cassiterite (tin(IV) oxide), gallium–vacancy complex (Ga$_{Sn}$–V$_{O}$), charge +2, spin 1/2, about Cs symmetry, nucleus: Sn with 6 O at 2.05 to 2.11 Å, 4.7 Å from the atom with the most spin, mean of 2 alike; DFT-HSE06 (remark: the isotropic part lacks core polarization); ¹¹⁹Sn isotropic hyperfine parameter 19.7 MHz; anisotropic ¹¹⁹Sn hyperfine coupling constant b (A∥ = a + 2b) -1.43 MHz